First-principles data

a hydrogen-like model (on r2SCAN's band mass) predicts that a thallium-on-zinc substitution (Tl_Zn) in chalcopyrite-type ZnGeP2 (remark: a hydrogen-like estimate) has a donor CTL below the CB minimum of 0.03 eV and an ionization energy of the deepest defect level, measured from the nearer band edge of 0.03 eV.